Simulation summary

According to RPBE//rev-vdW-DF2, the loss of one H atom from adsorbed SiH2F to the Ni/Si-terminated NiSi(111) surface, leaving SiHF* and H* (remark: not checked against measurements) has a reaction energy (each species adsorbed separately) of -0.50 eV.